We ran PBEsol on Ge4S5 (P-3m1) and found that its ρλ is 28.0 10⁻¹⁶ Ω m², its ρλ along the best axis is 22.6 10⁻¹⁶ Ω m², its resistivity times electron mean free path along the axis where the product is largest is 52.8 10⁻¹⁶ Ω m² and its charge-current spin polarization Pj (majority spin positive) is 0.00 %. We ran r²SCAN on NaCoAs (P4/nmm) and found that its ρλ is 19.6 10⁻¹⁶ Ω m², its ρλ along the best axis is 14.7 10⁻¹⁶ Ω m², its resistivity times electron mean free path along the axis where the product is largest is 60.3 10⁻¹⁶ Ω m² and its charge-current spin polarization Pj (majority spin positive) is 0.00 %. When Sr3FeVReO9 (P4mm) is calculated with r²SCAN, the ρλ is 48.1 10⁻¹⁶ Ω m², the ρλ along the best axis is 32.1 10⁻¹⁶ Ω m² and the charge-current spin polarization Pj (majority spin positive) is 0.00 %. We ran r²SCAN on Ta9MnFe10Sb10 (P-4m2) and found that its ρλ is 334.1 10⁻¹⁶ Ω m², its ρλ along the best axis is 222.8 10⁻¹⁶ Ω m² and its charge-current spin polarization Pj (majority spin positive) is 100 %. When Sc4NbN5 (I4/m) is calculated with r²SCAN, the ρλ is 14.3 10⁻¹⁶ Ω m², the ρλ along the best axis is 10.1 10⁻¹⁶ Ω m², the resistivity times electron mean free path along the axis where the product is largest is 18.2 10⁻¹⁶ Ω m² and the charge-current spin polarization Pj (majority spin positive) is 0.00 %. When Mg2Ti3N5 (magnesium titanium nitride) (R-3m) is calculated with r²SCAN, the ρλ is 27.0 10⁻¹⁶ Ω m², the ρλ along the best axis is 18.2 10⁻¹⁶ Ω m², the resistivity times electron mean free path along the axis where the product is largest is 933.0 10⁻¹⁶ Ω m² and the charge-current spin polarization Pj (majority spin positive) is 0.00 %. When Pd7AuGe (palladium gold germanide) (Imm2) is calculated with r²SCAN, the ρλ is 9.8 10⁻¹⁶ Ω m², the ρλ along the best axis is 9.5 10⁻¹⁶ Ω m², the resistivity times electron mean free path along the axis where the product is largest is 10.2 10⁻¹⁶ Ω m² and the charge-current spin polarization Pj (majority spin positive) is 0.00 %. When Mo5Ru3Al2 (P4/mmm) is calculated with r²SCAN, the ρλ is 15.0 10⁻¹⁶ Ω m², the ρλ along the best axis is 11.8 10⁻¹⁶ Ω m², the resistivity times electron mean free path along the axis where the product is largest is 32.7 10⁻¹⁶ Ω m² and the charge-current spin polarization Pj (majority spin positive) is 0.00 %. When the Y-Ni-Cu-Be compound YNi2CuBe2 (Cmmm) is calculated with PBEsol, the ρλ is 10.1 10⁻¹⁶ Ω m², the ρλ along the best axis is 5.8 10⁻¹⁶ Ω m², the resistivity times electron mean free path along the axis where the product is largest is 16.8 10⁻¹⁶ Ω m² and the charge-current spin polarization Pj (majority spin positive) is 0.00 %. When the Co-Al compound CoAl3 (P6_3/mmc) is calculated with r²SCAN, the ρλ is 24.5 10⁻¹⁶ Ω m², the ρλ along the best axis is 24.5 10⁻¹⁶ Ω m², the resistivity times electron mean free path along the axis where the product is largest is 24.6 10⁻¹⁶ Ω m² and the charge-current spin polarization Pj (majority spin positive) is 0.00 %. When Mg7Ti9N16 (R-3m) is calculated with r²SCAN, the ρλ is 30.0 10⁻¹⁶ Ω m², the ρλ along the best axis is 23.7 10⁻¹⁶ Ω m², the resistivity times electron mean free path along the axis where the product is largest is 64.2 10⁻¹⁶ Ω m² and the charge-current spin polarization Pj (majority spin positive) is 0.00 %. We ran r²SCAN on Mn2PdAl2B2 (manganese palladium aluminum boride) (Cmmm) and found that its ρλ is 16.1 10⁻¹⁶ Ω m², its ρλ along the best axis is 11.3 10⁻¹⁶ Ω m², its resistivity times electron mean free path along the axis where the product is largest is 22.1 10⁻¹⁶ Ω m² and its charge-current spin polarization Pj (majority spin positive) is 0.00 %. When Li15Mg9Pd11AgSn12 (P3m1) is calculated with r2SCAN+rVV10, the ρλ is 13.7 10⁻¹⁶ Ω m², the ρλ along the best axis is 13.0 10⁻¹⁶ Ω m², the resistivity times electron mean free path along the axis where the product is largest is 15.4 10⁻¹⁶ Ω m² and the charge-current spin polarization Pj (majority spin positive) is 0.00 %. When the Ba-Pt-Bi compound BaPtBi (P-6m2) is calculated with r2SCAN+rVV10, the ρλ is 18.5 10⁻¹⁶ Ω m², the ρλ along the best axis is 15.2 10⁻¹⁶ Ω m², the resistivity times electron mean free path along the axis where the product is largest is 32.7 10⁻¹⁶ Ω m² and the charge-current spin polarization Pj (majority spin positive) is 0.00 %. When Ta8MoGa2Sn (Cccm) is calculated with r²SCAN, the ρλ is 13.9 10⁻¹⁶ Ω m², the ρλ along the best axis is 12.3 10⁻¹⁶ Ω m², the resistivity times electron mean free path along the axis where the product is largest is 17.1 10⁻¹⁶ Ω m² and the charge-current spin polarization Pj (majority spin positive) is 0.00 %. We ran r²SCAN on SrSc4O6 (Cmcm) and found that its ρλ is 23.5 10⁻¹⁶ Ω m², its ρλ along the best axis is 16.9 10⁻¹⁶ Ω m², its resistivity times electron mean free path along the axis where the product is largest is 102.7 10⁻¹⁶ Ω m² and its charge-current spin polarization Pj (majority spin positive) is 0.00 %. When SnBi2Sb2 (tin bismuth antimonide) (P-3m1) is calculated with r²SCAN, the ρλ is 64.2 10⁻¹⁶ Ω m², the ρλ along the best axis is 60.3 10⁻¹⁶ Ω m², the resistivity times electron mean free path along the axis where the product is largest is 73.8 10⁻¹⁶ Ω m² and the charge-current spin polarization Pj (majority spin positive) is 0.00 %. When Th2CH2 (P-3m1) is calculated with r2SCAN+D4, the ρλ is 23.2 10⁻¹⁶ Ω m², the ρλ along the best axis is 20.1 10⁻¹⁶ Ω m², the resistivity times electron mean free path along the axis where the product is largest is 25.2 10⁻¹⁶ Ω m² and the charge-current spin polarization Pj (majority spin positive) is 0.00 %. We ran r²SCAN on ordered Hf0.5Ti0.5B2 (P6/mmm) and found that its ρλ is 22.2 10⁻¹⁶ Ω m², its ρλ along the best axis is 19.9 10⁻¹⁶ Ω m², its resistivity times electron mean free path along the axis where the product is largest is 28.9 10⁻¹⁶ Ω m² and its charge-current spin polarization Pj (majority spin positive) is 0.00 %. When NbO2 (niobium oxide) (C2/m) is calculated with r²SCAN, the ρλ is 240.8 10⁻¹⁶ Ω m², the ρλ along the best axis is 182.1 10⁻¹⁶ Ω m², the resistivity times electron mean free path along the axis where the product is largest is 447.0 10⁻¹⁶ Ω m², the charge-current spin polarization Pj (majority spin positive) is 0.00 % and the maximum-to-median ratio of the three principal plasma frequencies is 1.1.